{"compound": "NV (charge state −1) in diamond with a C-13 isotope fraction of 0.5% under an applied strain of (−1.5, +1.5, 0)%", "method": "Our DFT code (PBE, 216 sites) and PyCCE", "isotropic hyperfine coupling of ¹³C at C1 [MHz]": 126, "number of nuclear memory qubits per defect": 0.177, "T2* (Ramsey) [µs]": 3.90, "Hahn-echo T2 [ms]": 1.92}
{"compound": "NV⁻ in 3C-SiC at (+2, +2, +2)% strain, 2.7% ¹³C and 7% ²⁹Si", "method": "VASP (PBE) and PyCCE", "isotropic hyperfine coupling of ¹³C at C1 [MHz]": 34.2, "number of nuclear memory qubits per defect": 0.956, "T2* (Ramsey) [µs]": 1.54, "Hahn-echo T2 [ms]": 1.02}